Within r2SCAN+rVV10, polar orthorhombic (Pca21) Hf0.5Zr0.5O2 with Y on 6.25% of the cation sites and compensating vacancies on 1.56% of the O sites ((111) epitaxial film, +2% biaxial strain, alloy modeled by one Hf15Zr15Y2O63 SQS) is found to have an effective coordination number of Y of 6.4, a mean bond length of Y of 2.274 Å, an effective coordination number of Hf of 6.6, a mean bond length of Hf of 2.141 Å, an effective coordination number of Zr of 6.5 and a mean bond length of Zr of 2.149 Å.
monoclinic HfO2 (space group P21/c) in which yttrium substitutes for 6.25% of the cations, filling one by one consecutive cation layers normal to b of the polar phase, and 1.56% of the oxygen sites are left empty to compensate (Hf30Y2O63 supercell, cell shape and volume relaxed to zero stress) was studied in r2SCAN+rVV10, where its effective coordination number of Y equals 6.4, its mean bond length of Y equals 2.240 Å, its effective coordination number of Hf equals 6.6, its mean bond length of Hf equals 2.124 Å, its effective coordination number of O equals 3.4 and its mean bond length of O equals 2.130 Å.